Relaxed structures from a DFT study of a regular In-O bond near the interface of Al2O3 on cation-terminated In0.5Ga0.5As(001)

They can include metastable forms and reference structures, such as a clean host or a free molecule. Learned potentials proposed many of the starting structures, and made any amorphous part.

A reaction's end (Al58As48FGa28H3In28O98), relaxed in r2SCAN:
264
Lattice="11.849 0 0 0 11.7451 0 0.4268 0.5867 31.418" pbc="T T T"
In 6.548 5.638 0.033
In 0.532 0.099 0.096
Ga 9.1 3.115 0.076
O 7.906 10.595 0.144
Ga 2.686 3.329 0.256
In 11.45 6.597 0.28
In 6.163 0.05 0.498
Ga 2.953 9.153 0.881
Ga 9.001 9.279 0.857
As 4.404 4.762 1.532
As 7.671 1.819 1.67
As 10.264 4.704 1.655
As 1.719 1.684 1.849
As 1.567 7.465 1.844
As 7.555 7.479 1.759
As 10.576 10.789 1.89
As 4.445 10.63 2.038
In 0.068 3.235 3.12
In 5.947 3.286 3.082
Ga 9.052 0.383 3.229
Ga 3.126 6.094 3.207
Ga 8.908 6.082 3.244
In 6.03 8.971 3.305
In 0.109 9.125 3.321
Ga 3.035 0.36 3.417
As 1.705 4.651 4.644
As 7.662 10.564 4.633
As 4.487 1.823 4.729
As 10.332 1.862 4.721
As 7.541 4.65 4.7
As 4.353 7.61 4.747
As 10.316 7.59 4.678
As 1.703 10.565 4.804
In 6.064 0.274 6.138
In 0.115 6.151 6.121
Ga 8.982 9.099 6.134
In 11.909 0.335 6.168
Ga 3.059 3.241 6.164
Ga 8.944 3.255 6.186
In 5.998 6.159 6.177
Ga 3.048 9.105 6.236
As 1.685 1.786 7.633
As 7.611 1.763 7.65
As 4.398 4.705 7.648
As 10.336 4.72 7.621
As 1.664 7.63 7.649
As 7.598 7.663 7.62
As 4.434 10.595 7.638
As 10.321 10.578 7.617
Ga 3.046 0.313 9.087
Ga 8.976 0.296 9.1
In 6.012 3.247 9.105
In 11.923 3.245 9.1
Ga 3.038 6.172 9.093
Ga 8.978 6.201 9.071
In 6.006 9.123 9.111
In 11.905 9.114 9.094
As 1.646 10.603 10.546
As 4.405 1.782 10.559
As 10.337 1.766 10.577
As 1.653 4.746 10.56
As 7.612 4.754 10.552
As 4.401 7.632 10.558
As 10.326 7.638 10.578
As 7.61 10.586 10.574
In 6.044 0.357 12.024
Ga 3.029 3.273 11.974
Ga 8.985 3.287 12.001
Ga 2.983 9.088 11.962
Ga 8.951 9.097 12.029
In 11.918 0.3 12.078
In 6.037 6.226 12.057
In 11.924 6.192 12.079
As 4.392 10.547 13.339
As 4.386 4.741 13.446
As 1.66 1.868 13.465
As 7.621 1.876 13.48
As 10.342 4.702 13.546
As 1.633 7.706 13.548
As 10.28 10.548 13.51
As 7.637 7.659 13.582
Ga 3.058 0.295 14.717
Ga 8.956 0.357 14.908
In 5.984 3.332 14.944
Ga 3.02 6.175 14.914
In 5.973 9.212 14.909
In 11.939 3.274 15.072
Ga 9.001 6.139 15.062
In 11.765 9.046 15.07
As 4.446 1.648 16.228
As 1.602 10.737 16.187
As 4.485 7.591 16.347
As 7.382 10.889 16.348
As 10.395 1.647 16.461
As 7.651 4.608 16.53
As 1.722 4.79 16.486
As 10.318 7.517 16.7
Ga 2.866 9.051 17.359
Ga 8.664 9.193 17.484
Ga 3.021 3.002 17.615
In 6.364 6.469 17.806
In 0.414 0.515 17.989
Ga 8.995 2.938 17.994
O 1.506 8.013 18.136
In 6.116 0.914 18.152
In 0.432 6.217 18.336
O 7.246 8.258 18.372
O 1.631 2.132 18.569
O 8.031 1.551 18.859
O 4.346 3.301 18.907
H 9.755 3.871 18.972
O 2.838 10.014 19.033
O 8.726 10.157 19.151
O 4.488 0.624 19.547
O 3.423 5.995 19.493
Al 1.381 8.997 19.581
O 0.764 4.611 19.756
Al 4.615 4.792 19.784
O 6.105 5.79 19.78
O 11.526 9.325 19.847
Al 7.301 9.216 19.853
O 11.702 11.749 19.914
Al 1.184 2.942 20.078
Al 10.215 10.631 20.129
Al 3.959 10.799 20.158
O 5.639 9.944 20.271
O 11.787 6.926 20.45
Al 4.485 2.206 20.588
O 6.359 2.322 20.605
Al 8.041 1.5 20.729
O 11.494 2.489 20.824
O 2.295 8.292 20.925
Al 3.147 6.79 20.978
O 9.629 0.465 21.084
O 2.64 2.884 21.078
Al 0.497 5.492 21.246
O 7.317 8.07 21.211
Al 11.03 8.313 21.334
H 5.698 10.043 21.278
O 4.767 3.986 21.375
Al 6.248 6.625 21.371
O 9.6 9.498 21.392
O 8.62 3.066 21.521
Al 11.469 0.819 21.599
O 2.975 10.673 21.68
Al 6.704 3.581 21.893
O 7.409 11.94 21.864
Al 10.333 3.267 21.965
O 2.166 5.636 21.97
O 4.6 6.888 21.974
O 4.377 1.142 22.111
O 11.006 4.891 22.239
O 1.262 0.954 22.392
Al 3.11 4.044 22.426
O 6.95 5.347 22.372
O 9.954 7.361 22.489
Al 8.553 8.499 22.527
O 0.353 9 22.526
Al 2.157 9.229 22.454
F 5.385 10.567 22.703
Al 5.92 0.528 22.78
Al 9.035 11.473 22.778
Al 2.89 12.129 22.771
O 10.919 11.403 22.981
O 6.475 2.496 23.247
O 11.045 2.334 23.289
Al 10.322 5.996 23.506
O 1.645 3.732 23.607
O 2.919 8.074 23.604
O 4.185 4.72 23.697
O 8.592 9.939 23.658
Al 1.045 2.061 23.794
Al 3.849 6.532 23.79
Al 11.838 10.193 23.813
O 8.906 1.129 23.927
O 7.65 7.644 23.852
Al 7.3 5.939 24.044
O 1.811 10.287 24.065
O 2.869 1.246 24.347
O 8.989 5.149 24.259
Al 7.381 1.763 24.519
O 11.791 6.337 24.455
O 6.301 12.132 24.537
Al 1.223 5.088 24.731
O 5.329 6.771 24.719
Al 10.336 1.667 24.926
Al 2.443 8.94 25.08
Al 8.209 8.924 25.105
O 12.126 1.424 25.242
Al 5.061 4.603 25.24
O 6.821 4.717 25.229
O 2.665 5.93 25.248
O 11.051 9.543 25.241
O 6.415 9.5 25.445
O 9.511 7.558 25.567
Al 8.563 4.108 25.728
Al 11.434 7.751 25.714
O 10.273 3.341 25.824
Al 3.747 1.414 25.89
Al 5.441 8.113 25.884
O 7.878 2.471 26.011
O 4.651 2.994 25.989
Al 6.161 11.163 25.991
O 1.28 8.296 26.215
O 3.768 8.706 26.206
O 1.073 4.28 26.313
O 9.782 12.23 26.301
O 4.634 11.784 26.609
O 8.628 9.693 26.704
Al 10.321 10.492 26.701
Al 0.786 1.022 26.842
O 4.553 5.338 26.9
Al 2.648 5.088 27.018
O 2.439 1.46 27.129
Al 11.465 3.641 27.111
O 11.164 6.544 27.063
Al 9.397 6.638 27.065
O 6.596 7.433 27.096
O 12.137 11.151 27.07
O 8.71 5.045 27.255
O 7.003 12.024 27.329
Al 8.49 1.289 27.388
Al 2.639 8.071 27.594
Al 4.87 3.651 27.752
O 11.601 2.039 27.89
O 1.947 6.434 27.983
Al 7.655 8.823 28.041
Al 5.608 6.319 28.141
O 3.116 3.796 28.22
O 10.855 9.434 28.216
O 4.187 7.538 28.43
O 6.077 9.683 28.439
Al 5.44 12.119 28.411
O 4.935 2.097 28.518
O 8.712 2.682 28.523
O 6.254 4.618 28.509
Al 12.138 6.192 28.457
O 8.89 7.456 28.48
Al 0.415 10.371 28.613
Al 7.995 4.236 28.728
O 11.781 4.479 28.702
O 2.009 9.498 28.696
Al 3.102 1.942 28.77
O 9.293 12.08 28.874
O 3.727 11.9 29.187
Al 10.686 1.326 29.267
Al 5.219 8.55 29.441
Al 10.014 8.471 29.467
O 8.466 9.513 29.516
O 11.467 7.179 29.687
O 11.841 11.715 29.742
O 6.213 7.107 29.762
Al 3.054 10.456 29.784
Al 8.101 11.173 29.795
O 1.744 2.123 29.94
O 6.522 12 29.89
Al 0.664 3.53 30.04
O 8.338 4.759 30.444
O 10.919 2.65 30.569
O 4.216 9.368 30.606
H 4.151 3.277 30.703
O 1.503 4.651 31.09
O 10.473 8.8 31.191
O 2.171 10.749 31.277

A reaction's end (Al58As48FGa28H3In28O98), relaxed in r2SCAN under constraints:
264
Lattice="11.849 0 0 0 11.7451 0 0.4268 0.5867 31.418" pbc="T T T"
In 6.548 5.624 0.027
In 0.489 0.111 0.062
Ga 9.116 3.131 0.103
O 7.891 10.589 0.135
Ga 2.681 3.316 0.247
In 11.455 6.6 0.281
In 6.154 0.063 0.463
Ga 2.933 9.171 0.864
Ga 8.995 9.275 0.851
As 4.399 4.752 1.524
As 7.666 1.817 1.665
As 10.273 4.714 1.668
As 1.698 1.673 1.832
As 1.567 7.475 1.84
As 7.551 7.473 1.751
As 10.566 10.787 1.886
As 4.441 10.639 2.014
In 0.069 3.227 3.126
In 5.942 3.279 3.081
Ga 9.04 0.375 3.228
Ga 3.125 6.094 3.198
Ga 8.902 6.084 3.248
In 6.02 8.973 3.287
In 0.1 9.126 3.32
Ga 3.025 0.359 3.4
As 1.705 4.65 4.641
As 7.652 10.556 4.63
As 4.477 1.815 4.723
As 10.325 1.854 4.719
As 7.536 4.644 4.698
As 4.351 7.609 4.739
As 10.311 7.587 4.68
As 1.7 10.562 4.798
In 6.052 0.264 6.136
In 0.11 6.143 6.121
Ga 8.973 9.092 6.135
In 11.903 0.327 6.167
Ga 3.054 3.235 6.163
Ga 8.937 3.246 6.187
In 5.992 6.154 6.175
Ga 3.042 9.099 6.232
As 1.681 1.777 7.632
As 7.602 1.752 7.648
As 4.395 4.696 7.647
As 10.332 4.71 7.621
As 1.66 7.622 7.647
As 7.593 7.652 7.621
As 4.428 10.584 7.64
As 10.317 10.568 7.617
Ga 3.041 0.302 9.089
Ga 8.969 0.285 9.099
In 6.004 3.234 9.108
In 11.917 3.233 9.103
Ga 3.034 6.161 9.094
Ga 8.974 6.188 9.074
In 6 9.108 9.114
In 11.9 9.101 9.097
As 1.644 10.588 10.548
As 4.399 1.77 10.566
As 10.332 1.751 10.577
As 1.648 4.734 10.562
As 7.61 4.736 10.555
As 4.401 7.612 10.564
As 10.324 7.622 10.583
As 7.605 10.571 10.575
In 6.04 0.338 12.027
Ga 3.019 3.262 11.983
Ga 8.982 3.27 12.008
Ga 2.985 9.073 11.965
Ga 8.945 9.081 12.032
In 11.913 0.284 12.078
In 6.034 6.199 12.065
In 11.922 6.175 12.087
As 4.386 10.534 13.348
As 1.642 1.857 13.47
As 7.619 1.855 13.486
As 4.385 4.716 13.461
As 10.28 10.529 13.513
As 10.343 4.681 13.555
As 7.635 7.638 13.584
As 1.639 7.687 13.551
Ga 3.048 0.293 14.718
Ga 8.966 0.346 14.912
Ga 3.024 6.161 14.927
In 5.963 9.182 14.911
In 5.971 3.287 14.961
In 11.928 3.252 15.1
Ga 9 6.118 15.067
In 11.773 9.028 15.07
As 4.455 1.587 16.25
As 1.595 10.731 16.187
As 7.42 10.826 16.339
As 4.477 7.585 16.369
As 10.379 1.621 16.499
As 7.637 4.588 16.524
As 1.739 4.76 16.495
As 10.341 7.488 16.697
Ga 2.868 9.066 17.381
Ga 8.707 9.156 17.523
Ga 3.048 2.968 17.623
In 6.375 6.462 17.802
In 0.43 0.495 18.017
Ga 8.93 2.91 17.998
O 1.509 8.01 18.139
In 6.089 0.688 18.16
In 0.448 6.211 18.326
O 7.304 8.207 18.375
O 1.637 2.129 18.58
O 7.913 1.572 18.898
O 4.364 3.302 18.927
H 9.697 3.82 18.993
O 2.793 10.044 19.044
O 8.714 10.161 19.164
O 3.425 6 19.489
O 4.436 0.652 19.553
Al 1.363 8.999 19.578
O 0.767 4.622 19.762
Al 4.62 4.806 19.785
O 6.114 5.792 19.788
Al 7.202 9.255 19.812
O 11.506 9.328 19.831
O 11.686 11.754 19.941
Al 1.183 2.952 20.076
O 5.629 10.002 20.053
Al 10.2 10.638 20.135
Al 4.018 10.763 20.136
O 11.796 6.945 20.459
Al 4.432 2.209 20.576
Al 8.048 1.482 20.74
O 6.316 2.207 20.834
O 11.493 2.501 20.816
O 2.291 8.299 20.918
Al 3.149 6.803 20.969
O 9.616 0.489 21.102
O 2.644 2.902 21.08
Al 0.5 5.509 21.248
O 7.304 8.119 21.201
Al 11.03 8.334 21.338
O 4.787 3.996 21.372
Al 6.252 6.67 21.361
O 9.625 9.542 21.431
O 8.604 3.09 21.504
Al 11.459 0.84 21.621
O 3.066 10.647 21.714
H 5.662 9.921 21.777
Al 10.33 3.283 21.949
Al 6.732 3.649 21.905
O 7.403 11.931 21.907
O 2.172 5.651 21.969
O 4.599 6.906 21.969
O 4.35 1.128 22.139
O 11.004 4.904 22.235
O 1.27 0.944 22.386
Al 3.111 4.066 22.426
O 6.962 5.398 22.37
Al 2.175 9.233 22.443
O 9.946 7.382 22.484
Al 8.543 8.533 22.518
O 0.367 9.032 22.519
Al 6.008 0.967 22.658
F 5.541 10.036 22.718
Al 9.024 11.479 22.805
Al 2.881 12.088 22.804
O 10.906 11.435 23.019
O 11.043 2.325 23.26
O 6.531 2.631 23.332
Al 10.326 6.018 23.499
O 1.645 3.745 23.599
O 2.913 8.083 23.608
O 4.197 4.738 23.688
O 8.6 9.953 23.683
Al 1.07 2.064 23.791
Al 3.854 6.551 23.781
Al 11.844 10.213 23.812
O 7.651 7.668 23.853
O 8.879 1.156 23.95
Al 7.313 5.968 24.047
O 1.831 10.322 24.056
O 8.995 5.163 24.247
O 2.846 1.279 24.344
O 11.801 6.35 24.444
O 6.228 12.184 24.417
Al 7.372 1.771 24.598
Al 1.231 5.099 24.729
O 5.325 6.783 24.727
Al 10.35 1.669 24.905
Al 8.216 8.931 25.11
Al 2.45 8.966 25.078
O 12.131 1.44 25.235
Al 5.071 4.646 25.238
O 6.836 4.755 25.243
O 2.679 5.931 25.25
O 11.065 9.548 25.239
O 6.413 9.523 25.436
O 9.521 7.555 25.562
Al 8.576 4.127 25.718
Al 11.447 7.761 25.708
O 10.276 3.346 25.792
Al 3.732 1.448 25.877
Al 5.443 8.134 25.887
Al 6.12 11.201 25.883
O 4.66 3.017 25.966
O 7.869 2.504 26.07
O 1.292 8.306 26.205
O 3.774 8.736 26.201
O 1.078 4.292 26.309
O 9.788 12.232 26.28
O 4.611 11.794 26.554
O 8.641 9.687 26.709
Al 10.328 10.494 26.702
Al 0.778 1.039 26.843
O 4.572 5.35 26.908
Al 2.66 5.098 27.02
O 2.433 1.481 27.122
Al 11.461 3.657 27.094
Al 9.418 6.639 27.063
O 11.183 6.556 27.058
O 6.609 7.449 27.089
O 12.135 11.165 27.068
O 6.984 12.036 27.232
O 8.759 5.03 27.26
Al 8.496 1.261 27.373
Al 2.641 8.089 27.588
Al 4.894 3.654 27.735
O 11.589 2.06 27.876
O 1.958 6.446 27.982
Al 7.666 8.822 28.04
Al 5.633 6.319 28.134
O 3.14 3.803 28.212
O 10.86 9.439 28.22
O 4.2 7.554 28.41
Al 5.445 12.104 28.365
O 4.948 2.088 28.478
O 8.841 2.653 28.543
O 6.304 4.6 28.48
Al 12.15 6.199 28.456
O 8.9 7.449 28.476
O 6.095 9.694 28.457
Al 0.398 10.407 28.626
Al 8.048 4.207 28.726
O 11.785 4.487 28.69
O 1.996 9.516 28.687
Al 3.114 1.949 28.758
O 9.264 12.037 28.83
Al 10.584 1.405 29.23
O 3.74 11.897 29.155
Al 5.222 8.553 29.44
Al 10.024 8.465 29.468
O 8.47 9.488 29.529
O 11.47 7.175 29.688
O 11.779 11.766 29.724
O 6.209 7.098 29.756
Al 3.054 10.465 29.766
Al 8.094 11.146 29.79
O 6.539 12.019 29.844
O 1.754 2.129 29.923
Al 0.665 3.531 30.025
O 8.351 4.741 30.441
O 10.918 2.672 30.575
O 4.205 9.372 30.594
H 4.155 3.262 30.7
O 1.508 4.652 31.073
O 10.482 8.802 31.192
O 2.158 10.771 31.248

A reaction's end (Al58As48FGa28H3In28O98), relaxed in r2SCAN:
264
Lattice="11.849 0 0 0 11.7451 0 0.4268 0.5867 31.418" pbc="T T T"
In 6.547 5.632 0.019
In 0.494 0.114 0.061
Ga 9.116 3.137 0.105
O 7.879 10.581 0.148
Ga 2.683 3.32 0.253
In 11.453 6.601 0.278
In 6.148 0.063 0.469
Ga 2.933 9.167 0.859
Ga 8.991 9.272 0.858
As 4.4 4.757 1.523
As 7.664 1.818 1.663
As 10.271 4.718 1.671
As 1.697 1.674 1.834
As 1.564 7.475 1.838
As 7.545 7.472 1.755
As 10.563 10.788 1.883
As 4.434 10.637 2.016
In 0.064 3.226 3.125
In 5.938 3.28 3.078
Ga 9.037 0.374 3.225
Ga 3.12 6.094 3.197
Ga 8.897 6.083 3.25
In 6.014 8.972 3.289
In 0.095 9.126 3.316
Ga 3.019 0.357 3.402
As 1.7 4.649 4.639
As 7.647 10.556 4.629
As 4.472 1.815 4.721
As 10.319 1.853 4.719
As 7.53 4.643 4.698
As 4.345 7.608 4.74
As 10.306 7.588 4.679
As 1.693 10.56 4.798
In 6.045 0.264 6.133
In 0.102 6.141 6.118
Ga 8.966 9.091 6.133
In 11.896 0.324 6.166
Ga 3.048 3.232 6.16
Ga 8.93 3.244 6.186
In 5.985 6.151 6.173
Ga 3.034 9.097 6.232
As 1.673 1.774 7.631
As 7.594 1.75 7.647
As 4.387 4.692 7.646
As 10.324 4.708 7.621
As 1.651 7.618 7.646
As 7.585 7.651 7.62
As 4.42 10.583 7.638
As 10.309 10.566 7.617
Ga 3.032 0.299 9.088
Ga 8.96 0.282 9.097
In 5.995 3.231 9.108
In 11.907 3.228 9.1
Ga 3.024 6.156 9.091
Ga 8.965 6.187 9.073
In 5.988 9.105 9.112
In 11.888 9.095 9.095
As 1.634 10.581 10.545
As 10.32 1.747 10.575
As 4.389 1.767 10.566
As 1.639 4.729 10.558
As 7.599 4.736 10.554
As 4.388 7.608 10.561
As 10.312 7.618 10.586
As 7.594 10.568 10.57
In 6.03 0.334 12.024
Ga 3.009 3.259 11.981
Ga 8.971 3.269 12.005
Ga 2.967 9.062 11.964
Ga 8.929 9.079 12.031
In 11.899 0.275 12.071
In 6.023 6.201 12.065
In 11.911 6.165 12.084
As 4.381 10.518 13.338
As 1.631 1.848 13.462
As 7.606 1.854 13.483
As 4.368 4.721 13.459
As 10.264 10.527 13.51
As 10.334 4.672 13.555
As 7.621 7.639 13.588
As 1.618 7.678 13.556
Ga 3.029 12.011 14.693
Ga 8.958 0.351 14.91
In 5.961 3.298 14.95
Ga 3.014 6.162 14.937
In 5.942 9.172 14.924
In 11.909 3.227 15.097
Ga 8.99 6.114 15.062
In 11.733 9.006 15.07
As 4.425 1.589 16.219
As 1.563 10.719 16.162
As 7.408 10.835 16.328
As 4.457 7.583 16.388
As 10.368 1.607 16.516
As 7.624 4.596 16.517
As 1.721 4.737 16.488
As 10.295 7.488 16.714
Ga 2.817 9.06 17.372
Ga 3.004 2.93 17.61
Ga 8.646 9.163 17.554
In 6.37 6.466 17.822
In 0.419 0.443 18.03
Ga 8.931 2.939 17.994
In 6.111 0.764 18.089
O 1.514 7.948 18.131
In 0.41 6.172 18.309
O 7.204 8.268 18.369
O 1.615 2.09 18.586
O 7.898 1.621 18.912
O 4.332 3.176 18.933
H 9.712 3.849 18.98
O 2.656 10.077 19.037
O 8.69 10.125 19.191
O 3.441 5.941 19.455
O 4.575 0.499 19.608
Al 1.313 8.91 19.579
O 6.126 5.588 19.724
O 0.759 4.607 19.767
Al 4.591 4.703 19.752
O 11.475 9.295 19.778
Al 7.283 9.111 19.978
O 11.692 11.724 19.96
Al 1.165 2.931 20.078
O 5.305 9.49 20.077
Al 10.192 10.615 20.134
Al 3.91 10.69 20.135
O 11.869 6.965 20.463
Al 4.422 2.154 20.592
Al 8.059 1.5 20.759
O 11.48 2.483 20.827
O 6.296 2.22 20.868
Al 3.2 6.775 20.928
O 2.351 8.289 20.895
H 5.173 8.998 20.908
O 7.557 7.646 20.983
O 9.605 0.47 21.093
O 2.622 2.866 21.078
Al 0.53 5.511 21.252
Al 6.31 6.478 21.276
Al 11.021 8.317 21.341
O 4.737 3.974 21.374
O 9.686 9.527 21.432
O 8.614 3.101 21.518
Al 11.456 0.818 21.617
F 7.189 9.804 21.619
O 3.14 10.606 21.777
Al 6.769 3.624 21.936
O 4.679 6.93 21.883
Al 10.343 3.294 21.968
O 2.213 5.651 21.956
O 7.432 12.118 22.03
O 4.326 1.123 22.166
O 11.021 4.919 22.23
O 1.273 0.924 22.399
Al 3.123 4.05 22.417
O 6.945 5.322 22.42
Al 8.473 8.578 22.435
Al 2.183 9.2 22.436
O 9.953 7.407 22.506
O 0.39 9.038 22.489
Al 5.988 1.074 22.689
Al 9.017 11.51 22.842
Al 2.868 12.058 22.856
O 10.912 11.454 23.026
O 11.056 2.352 23.285
O 6.513 2.682 23.4
Al 10.325 6.039 23.495
O 1.658 3.746 23.595
O 2.95 8.08 23.598
O 4.208 4.738 23.688
O 8.678 9.975 23.714
Al 1.064 2.069 23.79
Al 3.861 6.535 23.792
O 7.631 7.705 23.808
Al 11.837 10.207 23.793
O 8.901 1.185 24.002
Al 7.309 6 24.049
O 1.842 10.317 24.042
O 8.998 5.179 24.248
O 2.847 1.268 24.372
O 11.811 6.351 24.442
O 6.201 12.199 24.428
Al 7.378 1.771 24.628
Al 1.236 5.099 24.729
O 5.338 6.802 24.707
Al 10.365 1.694 24.935
Al 8.247 8.937 25.079
Al 2.46 8.963 25.07
Al 5.094 4.619 25.232
O 2.684 5.938 25.241
O 11.09 9.546 25.239
O 12.144 1.462 25.252
O 6.849 4.79 25.267
O 6.411 9.54 25.396
O 9.522 7.554 25.55
Al 8.578 4.146 25.721
Al 11.456 7.761 25.698
O 10.28 3.365 25.81
Al 3.74 1.442 25.898
Al 5.457 8.147 25.871
Al 6.126 11.205 25.894
O 4.673 3.007 25.972
O 7.867 2.524 26.095
O 1.306 8.302 26.196
O 3.786 8.744 26.191
O 9.805 0.501 26.31
O 1.089 4.298 26.313
O 4.616 11.788 26.576
O 8.644 9.691 26.695
Al 10.336 10.498 26.694
Al 0.787 1.048 26.857
O 4.581 5.349 26.894
Al 2.672 5.104 27.019
O 2.443 1.487 27.14
Al 11.471 3.669 27.103
O 11.19 6.569 27.056
Al 9.424 6.65 27.058
O 6.616 7.463 27.077
O 12.15 11.171 27.064
O 6.993 12.046 27.234
O 8.768 5.043 27.268
Al 8.503 1.274 27.389
Al 2.65 8.096 27.581
Al 4.905 3.659 27.739
O 11.601 2.074 27.888
O 1.968 6.453 27.978
Al 7.674 8.834 28.028
Al 5.642 6.327 28.119
O 3.152 3.813 28.217
O 10.863 9.453 28.219
O 4.209 7.559 28.398
O 6.097 9.704 28.442
Al 5.448 12.106 28.372
O 4.958 2.093 28.486
O 6.312 4.609 28.478
Al 12.159 6.213 28.453
O 8.906 7.461 28.47
O 8.86 2.667 28.557
Al 0.404 10.416 28.622
Al 8.058 4.218 28.727
O 11.795 4.503 28.696
O 2.003 9.523 28.681
Al 3.124 1.96 28.772
O 9.261 12.054 28.855
Al 10.585 1.422 29.236
O 3.745 11.908 29.171
Al 5.228 8.56 29.428
Al 10.026 8.476 29.465
O 8.469 9.497 29.524
O 6.217 7.107 29.745
O 11.481 7.192 29.684
O 11.786 11.776 29.721
Al 3.057 10.469 29.764
Al 8.095 11.151 29.802
O 1.76 2.143 29.933
O 6.539 12.019 29.85
Al 0.669 3.542 30.032
O 8.353 4.751 30.444
O 10.924 2.684 30.584
O 4.21 9.373 30.588
H 4.157 3.261 30.708
O 1.512 4.662 31.082
O 10.474 8.8 31.194
O 2.156 10.767 31.246
